Computed values

FeHfMnSi₂ [I4̄m2]
functional: HSE06
remark: doubtful: it relaxed to a cell whose proportions differ from the given one's by over 8%
electronic DOS in a window of about ±0.2 eV centered on the Fermi energy: 0.267 states/eV per atom
spin polarisation near the Fermi level: -17.66 %
highest spin moment of any atom: 3.554 μ_B

Fe₃Ni₄V₂ [C2/m]
functional: r²SCAN
remark: doubtful
electronic DOS in a window of about ±0.2 eV centered on the Fermi energy: 0.729 states/eV per atom
spin polarisation near the Fermi level: -31.28 %
highest spin moment of any atom: 2.644 μ_B

CrIr₆Sc [P4/mmm]
functional: LDA
electronic DOS in a window of about ±0.2 eV centered on the Fermi energy: 0.656 states/eV per atom
Hill-averaged shear modulus G_H: 190.0 GPa
VRH Young's modulus: 477.7 GPa
single-crystal elastic constant C11: 585.6 GPa
single-crystal elastic constant C12: 127.9 GPa
single-crystal elastic constant C13: 254.3 GPa

Au₂GaSb₂ [Cmc2₁]
functional: PBEsol
electronic DOS in a window of about ±0.2 eV centered on the Fermi energy: 0.413 states/eV per atom
Hill-averaged shear modulus G_H: 19.05 GPa
VRH Young's modulus: 51.99 GPa
Poisson's ratio ν_H in the Hill approximation: 0.365
polycrystalline P-wave velocity: 2.985 km s⁻¹
S-wave velocity of the polycrystalline material: 1.377 km s⁻¹

CCoMgRh₂ [P4/mmm]
functional: rev-vdW-DF2
electronic DOS in a window of about ±0.2 eV centered on the Fermi energy: 0.650 states/eV per atom
spin polarisation near the Fermi level: -38.06 %
highest spin moment of any atom: 0.706 μ_B

Cl₆MgV [R3̄]
functional: GAM
electronic DOS in a window of about ±0.2 eV centered on the Fermi energy: 0.699 states/eV per atom
spin polarisation near the Fermi level: 100 %
highest spin moment of any atom: 1.312 μ_B

Co₂IrRuSi₄ [Pmmm]
functional: r²SCAN
electronic DOS in a window of about ±0.2 eV centered on the Fermi energy: 0.379 states/eV per atom

CPb₃Si₆ [Imm2]
functional: PBEsol
electronic DOS in a window of about ±0.2 eV centered on the Fermi energy: 0.226 states/eV per atom

CuPt₆Zr [P4/mmm]
functional: HSE12s
electronic DOS in a window of about ±0.2 eV centered on the Fermi energy: 0.636 states/eV per atom

AlFeNi₂ [Fm3̄m]
functional: TM
electronic DOS in a window of about ±0.2 eV centered on the Fermi energy: 0.911 states/eV per atom
mean Fermi speed: 3.054 10⁵ m/s
spin polarisation near the Fermi level: -53.04 %
highest spin moment of any atom: 2.780 μ_B

Y2AuPd3 [P4mm], +1% uniaxial strain along [100]
functional: r²SCAN
remark: doubtful
electronic DOS in a window of about ±0.2 eV centered on the Fermi energy: 0.383 states/eV per atom

BiHgSn [I4mm]
functional: PBEsol+D3
remark: doubtful: it relaxed to a cell whose proportions differ from the given one's by over 8%
electronic DOS in a window of about ±0.2 eV centered on the Fermi energy: 0.510 states/eV per atom
mean Fermi speed: 10.43 10⁵ m/s

Ti2VNi3 [R-3m], on the lattice of Zr2VNi3
functional: r2SCAN+rVV10
electronic DOS in a window of about ±0.2 eV centered on the Fermi energy: 1.396 states/eV per atom

Ag₇Cu [Fm3̄m]
functional: N12-SX
electronic DOS in a window of about ±0.2 eV centered on the Fermi energy: 0.262 states/eV per atom

AlMg₂Y [Fm3̄m]
functional: AM05
electronic DOS in a window of about ±0.2 eV centered on the Fermi energy: 0.430 states/eV per atom
mean Fermi speed: 5.704 10⁵ m/s

Ta2AuNiCu2In2 [P-4m2]
functional: AM05
electronic DOS in a window of about ±0.2 eV centered on the Fermi energy: 0.548 states/eV per atom